At the RPBE ΔSCF on r2SCAN+rVV10 geometries level, a surface Co atom (bonded to 9 Co, and to C of the adsorbate; 0.1 Å above the adsorbate-free surface's top heavy atom; one of 3 alike) beside reacted SiMe3(NHSiMe3) (split into C5H16NSi2 (on Co) and CH3 (on Co)) on clean Co(0001) (adsorbate coverage of 0.68 per nm²) (remark: its lab check passed, but had no case like this; its calibration, in a metal, may not carry over; other products may be lower; about the mean of a spin-split line) shows a BE(Co 2p3/2) relative to the Fermi edge with single-line experimental calibration of 778.17 eV. According to r2SCAN ΔSCF on r2SCAN+rVV10 geometries, a Co atom (bonded to 4 C and Co) of intact adsorbed dicobalt hexacarbonyl tert-butylacetylene on bare (0001) β-Si3N4 (adsorbate coverage of 0.67 per nm²) (remark: its lab check passed, but had no case like this; the surface is metastable, as it has a lower form; partly dissociated, with a bond stretched by over 18%; its calibration, in a metal, may not carry over; at best metastable, as a reacted form is lower; a bond of the surface opens; less sure for a transition metal in a compound) has a Co 2p3/2 BE (vs. E_vac of the adsorbate-free surface, one-point calibration to experiment) of 786.19 eV. According to PBEsol ΔSCF on r2SCAN+rVV10 geometries, a Co atom (bonded to 7 C, and to Si of the surface) of intact adsorbed CoCp(CO)2 on dried amorphous SiO2, with strained, exposed Si and 1.4 free OH per nm² (coverage 0.69 per nm²) (remark: its lab check passed, but had no case like this; one small patch, and a learned potential made the glass; the surface is metastable, as it has a lower form; its calibration, in a metal, may not carry over; at best metastable, as a reacted form is lower; less sure for a transition metal in a compound) has a Co 2p3/2 BE (vs. E_vac of the adsorbate-free surface, one-point calibration to experiment) of 787.47 eV.